Calculated properties

formula & symmetry & functional & result \\
\hline
tetragonal MgNb$_2$Ru$_3$ & #123 & r²SCAN & 4d orbital population per Nb atom (occupied states) 4.0; occupied Nb 4d band center relative to the Fermi level -3.59 eV; 4d orbital population per Ru atom (occupied states) 7.4; occupied Ru 4d band center relative to the Fermi level -3.03 eV \\
Ac2GaSi & P21/m & r²SCAN & 4p orbital population per Ga atom (occupied states) 2.2; occupied Ga 4p band center relative to the Fermi level -2.40 eV; 3p orbital population per Si atom (occupied states) 2.8; occupied Si 3p band center relative to the Fermi level -2.32 eV \\
triclinic Tl$_2$PbMnCl$_6$ & #2 & r2SCAN+U+rVV10 & 3d orbital population per Mn atom (occupied states) 5.2; mean energy of the filled manganese 3d states measured from the valence band edge -2.90 eV; 3p orbital population per Cl atom (occupied states) 5.5; mean energy of the filled chlorine 3p states measured from the valence band edge -2.30 eV \\
Fr2MoF5 & P4/mmm & r2SCAN+U & 4d orbital population per Mo atom (occupied states) 3.9; mean energy of the filled molybdenum 4d states measured from the valence band edge -2.59 eV; 2p orbital population per F atom (occupied states) 5.7; mean energy of the filled fluorine 2p states measured from the valence band edge -4.08 eV \\
trigonal CsLiIn$_2$I$_8$ & #147 & r2SCAN+rVV10 & 5p orbital population per Cs atom (occupied states) 6.0; mean energy of the filled cesium 5p states measured from the valence band edge -7.34 eV; 5s orbital population per In atom (occupied states) 1.0; mean energy of the filled indium 5s states measured from the valence band edge -5.63 eV; 5p orbital population per In atom (occupied states) 1.6; 5p orbital population per I atom (occupied states) 5.3 \\
monoclinic K$_2$Cu$_2$MgCl$_6$ & #12 & r2SCAN+rVV10 & 3p orbital population per K atom (occupied states) 6.0; mean energy of the filled potassium 3p states measured from the valence band edge -13.46 eV; 3d orbital population per Cu atom (occupied states) 9.8; mean energy of the filled copper 3d states measured from the valence band edge -0.93 eV; 3p orbital population per Cl atom (occupied states) 5.7; mean energy of the filled chlorine 3p states measured from the valence band edge -3.76 eV \\
monoclinic AuVTe$_4$ & #10 & r2SCAN+rVV10 & 5d orbital population per Au atom (occupied states) 9.5; occupied Au 5d band center relative to the Fermi level -5.01 eV; 3d orbital population per V atom (occupied states) 3.8; occupied V 3d band center relative to the Fermi level -1.70 eV; 5s orbital population per Te atom (occupied states) 1.9; occupied Te 5s band center relative to the Fermi level -11.49 eV \\
CaZnGe2 & P21/m & r²SCAN & 3d orbital population per Zn atom (occupied states) 9.9; occupied Zn 3d band center relative to the Fermi level -7.95 eV; 4s orbital population per Ge atom (occupied states) 1.6; occupied Ge 4s band center relative to the Fermi level -8.71 eV; 4p orbital population per Ge atom (occupied states) 3.5; occupied Ge 4p band center relative to the Fermi level -3.17 eV \\
monoclinic La$_4$BiAsSe$_2$ & #10 & r2SCAN+rVV10 & 5d orbital population per La atom (occupied states) 2.0; 4f orbital population per La atom (occupied states) 0.2; occupied La 4f band center relative to the Fermi level -2.11 eV; 6s orbital population per Bi atom (occupied states) 1.5; occupied Bi 6s band center relative to the Fermi level -10.84 eV; 6p orbital population per Bi atom (occupied states) 3.6 \\
tetragonal ThNiAs & #109 & r²SCAN & 4s orbital population per As atom (occupied states) 1.4; occupied As 4s band center relative to the Fermi level -11.76 eV; 4p orbital population per As atom (occupied states) 3.7; occupied As 4p band center relative to the Fermi level -4.00 eV \\
monoclinic K$_2$PbIn$_2$O$_6$ & #12 & r²SCAN & 5s orbital population per In atom (occupied states) 0.6; mean energy of the filled indium 5s states measured from the valence band edge -4.00 eV; 5p orbital population per In atom (occupied states) 0.7; mean energy of the filled indium 5p states measured from the valence band edge -2.29 eV; 2p orbital population per O atom (occupied states) 5.0; mean energy of the filled oxygen 2p states measured from the valence band edge -1.40 eV \\
tetragonal LaRhSb$_2$ & #129 & r2SCAN+rVV10 & 5d orbital population per La atom (occupied states) 2.2; occupied La 5d band center relative to the Fermi level -2.70 eV; 4f orbital population per La atom (occupied states) 0.2; occupied La 4f band center relative to the Fermi level -1.84 eV; 4d orbital population per Rh atom (occupied states) 8.4; occupied Rh 4d band center relative to the Fermi level -2.83 eV \\
La3CuSn3 & C2/m & r²SCAN & 5s orbital population per Sn atom (occupied states) 1.4; occupied Sn 5s band center relative to the Fermi level -7.30 eV; 5p orbital population per Sn atom (occupied states) 2.9; occupied Sn 5p band center relative to the Fermi level -2.02 eV \\
C10H10Cl2HgN6O2 & P-1 & r2SCAN+rVV10 & 5d orbital population per Hg atom (occupied states) 10; mean energy of the filled mercury 5d states measured from the valence band edge -5.11 eV; 2p orbital population per C atom (occupied states) 2.4; mean energy of the filled carbon 2p states measured from the valence band edge -5.63 eV; 2p orbital population per O atom (occupied states) 4.7; mean energy of the filled oxygen 2p states measured from the valence band edge -3.02 eV \\
trigonal C$_8$HF$_7$N$_2$ & #145 & r2SCAN+rVV10 & 2p orbital population per F atom (occupied states) 5.2; mean energy of the filled fluorine 2p states measured from the valence band edge -6.07 eV \\
YIrSi3 & I4mm & r²SCAN & 4d orbital population per Y atom (occupied states) 2.1; occupied Y 4d band center relative to the Fermi level -3.48 eV; 5d orbital population per Ir atom (occupied states) 8.1; occupied Ir 5d band center relative to the Fermi level -4.15 eV; 3p orbital population per Si atom (occupied states) 2.8; occupied Si 3p band center relative to the Fermi level -4.54 eV \\
orthorhombic Ag$_5$AuSn$_2$ & #55 & r²SCAN & 4d orbital population per Ag atom (occupied states) 9.8; occupied Ag 4d band center relative to the Fermi level -5.01 eV; 5d orbital population per Au atom (occupied states) 9.7; occupied Au 5d band center relative to the Fermi level -4.77 eV; 5s orbital population per Sn atom (occupied states) 1.7; occupied Sn 5s band center relative to the Fermi level -7.43 eV \\
orthorhombic FeRh$_4$Ir & #47 & r²SCAN & 3d orbital population per Fe atom (occupied states) 6.5; occupied Fe 3d band center relative to the Fermi level -3.39 eV; 4d orbital population per Rh atom (occupied states) 8.2; occupied Rh 4d band center relative to the Fermi level -3.03 eV; 5d orbital population per Ir atom (occupied states) 7.8; occupied Ir 5d band center relative to the Fermi level -3.64 eV \\
monoclinic C$_{15}$H$_{15}$F$_3$O & #4 & r2SCAN+rVV10 & 2p orbital population per C atom (occupied states) 2.7; mean energy of the filled carbon 2p states measured from the valence band edge -4.87 eV; 1s orbital population per H atom (occupied states) 0.7; mean energy of the filled hydrogen 1s states measured from the valence band edge -5.43 eV; 2p orbital population per O atom (occupied states) 4.3; mean energy of the filled oxygen 2p states measured from the valence band edge -4.78 eV \\
K2U3O8(TeO3)2 & P-1 & r²SCAN & 5s orbital population per Te atom (occupied states) 1.3; mean energy of the filled tellurium 5s states measured from the valence band edge -8.05 eV; 5p orbital population per Te atom (occupied states) 1.9; mean energy of the filled tellurium 5p states measured from the valence band edge -4.14 eV; 2p orbital population per O atom (occupied states) 4.6; mean energy of the filled oxygen 2p states measured from the valence band edge -2.39 eV \\
monoclinic KTbP$_4$O$_{12}$ & #4 & r²SCAN & 2p orbital population per O atom (occupied states) 5.0; mean energy of the filled oxygen 2p states measured from the valence band edge -2.88 eV \\
Ba2TaMoO6 & Fm-3m & r2SCAN+U & 5p orbital population per Ba atom (occupied states) 5.9; mean energy of the filled barium 5p states measured from the valence band edge -12.20 eV; 5d orbital population per Ta atom (occupied states) 2.4; mean energy of the filled tantalum 5d states measured from the valence band edge -5.13 eV; 4d orbital population per Mo atom (occupied states) 4.0; mean energy of the filled molybdenum 4d states measured from the valence band edge -3.20 eV \\
hexagonal La$_2$Ag$_6$Al$_3$ & #189 & r²SCAN & 3p orbital population per Al atom (occupied states) 2.4; occupied Al 3p band center relative to the Fermi level -2.26 eV \\
triclinic C$_7$H$_{12}$ClNO$_6$ & #2 & r2SCAN+rVV10 & 2p orbital population per C atom (occupied states) 2.5; mean energy of the filled carbon 2p states measured from the valence band edge -5.34 eV; 1s orbital population per H atom (occupied states) 0.4; mean energy of the filled hydrogen 1s states measured from the valence band edge -7.47 eV; 2p orbital population per O atom (occupied states) 4.8; mean energy of the filled oxygen 2p states measured from the valence band edge -4.79 eV \\
BaY3F11 & P-1 & r²SCAN & 5p orbital population per Ba atom (occupied states) 5.9; mean energy of the filled barium 5p states measured from the valence band edge -8.32 eV; 4d orbital population per Y atom (occupied states) 0.9; mean energy of the filled yttrium 4d states measured from the valence band edge -2.45 eV; 2p orbital population per F atom (occupied states) 5.6; mean energy of the filled fluorine 2p states measured from the valence band edge -1.59 eV \\
orthorhombic ScRu$_3$B$_4$ & #63 & r²SCAN & 3d orbital population per Sc atom (occupied states) 1.8; occupied Sc 3d band center relative to the Fermi level -2.72 eV; 4d orbital population per Ru atom (occupied states) 7.1; occupied Ru 4d band center relative to the Fermi level -3.47 eV; 2p orbital population per B atom (occupied states) 2.4; occupied B 2p band center relative to the Fermi level -4.47 eV \\
Tl3WBr6 & P21/c & r2SCAN+U+rVV10 & 6s orbital population per Tl atom (occupied states) 1.9; mean energy of the filled thallium 6s states measured from the valence band edge -3.89 eV; 6p orbital population per Tl atom (occupied states) 0.8; 5d orbital population per W atom (occupied states) 4.5; mean energy of the filled tungsten 5d states measured from the valence band edge -2.59 eV; 4p orbital population per Br atom (occupied states) 5.4 \\
NiRhAl2 & P4/mmm & r²SCAN & 3d orbital population per Ni atom (occupied states) 9.0; occupied Ni 3d band center relative to the Fermi level -2.32 eV; 4d orbital population per Rh atom (occupied states) 8.5; occupied Rh 4d band center relative to the Fermi level -3.61 eV; 3p orbital population per Al atom (occupied states) 2.2; occupied Al 3p band center relative to the Fermi level -4.64 eV \\
tetragonal BaLa$_4$In$_5$ & #123 & r²SCAN & 5p orbital population per Ba atom (occupied states) 5.9; occupied Ba 5p band center relative to the Fermi level -14.14 eV; 5d orbital population per La atom (occupied states) 2.2; occupied La 5d band center relative to the Fermi level -1.80 eV; 4f orbital population per La atom (occupied states) 0.1; occupied La 4f band center relative to the Fermi level -0.98 eV \\
monoclinic Hf$_2$NiAs & #11 & r²SCAN & 5d orbital population per Hf atom (occupied states) 3.1; occupied Hf 5d band center relative to the Fermi level -2.43 eV; 3d orbital population per Ni atom (occupied states) 8.7; occupied Ni 3d band center relative to the Fermi level -2.48 eV; 4s orbital population per As atom (occupied states) 1.5; occupied As 4s band center relative to the Fermi level -12.41 eV \\
Cs2PdBrCl5 & I4mm & r2SCAN+rVV10 & 5p orbital population per Cs atom (occupied states) 6.0; mean energy of the filled cesium 5p states measured from the valence band edge -5.86 eV; 4d orbital population per Pd atom (occupied states) 8.3; mean energy of the filled palladium 4d states measured from the valence band edge -3.46 eV; 4p orbital population per Br atom (occupied states) 5.4; mean energy of the filled bromine 4p states measured from the valence band edge -1.10 eV \\
tetragonal Nb$_2$Ru$_5$B$_2$Sb & #127 & r²SCAN & 4d orbital population per Nb atom (occupied states) 3.9; occupied Nb 4d band center relative to the Fermi level -2.95 eV; 4d orbital population per Ru atom (occupied states) 7.3; occupied Ru 4d band center relative to the Fermi level -3.28 eV; 2p orbital population per B atom (occupied states) 2.4; occupied B 2p band center relative to the Fermi level -4.73 eV \\